Crystal; Case; Functional; Remark; H–Cl distance between the reacting atoms in the transition state [Å]; Mo–O distance between the reacting atoms in the transition state [Å]; O–H distance between the reacting atoms in the transition state [Å]; Mo–Cl distance between the reacting atoms in the transition state [Å]
amorphous SiO2 with 4.1 OH per nm²; "reaction O-H* + MoCl5 → O-MoCl4* + HCl at a full inhibitor layer of pivalic acid (bound by tBuCOOH + OH* → C5H9O2* + H2O; 2.8 per nm²), less one molecule per cell,, 1.45 nm² cell"; r2SCAN+rVV10; "one patch of a glass that a learned potential made; the slab has a lower form"; 1.46; 2.00; 1.32; 2.66